{"compound": "bare RuAl(110)", "system": "ordered monolayer of the carboxylic acid C13H23F3O2 (R-COOH → RCOO* + ½ H2, R = 12,12,12-trifluorododecyl)", "method": "rev-vdW-DF2", "remark": "not checked against measurements; r2SCAN+rVV10's magnetism here may be an artefact; a small difference, which magnifies errors", "incremental reaction energy per added molecule (3.19 → 3.99 nm⁻², negative if exothermic) [eV]": -2.5}
{"compound": "pristine GaN(10-10)", "system": "ordered monolayer of the alcohol C10H5F17O (R-OH → RO* + H*, R = 1H,1H,2H,2H-perfluorodecyl, H* on a surface anion)", "method": "BEEF-vdW on rev-vdW-DF2 geometries", "remark": "not checked against measurements; a small difference, which magnifies errors", "incremental reaction energy per added molecule (2.03 → 2.43 nm⁻², negative if exothermic) [eV]": -3.1, "incremental reaction energy per added molecule (2.43 → 3.04 nm⁻², negative if exothermic) [eV]": -3.8}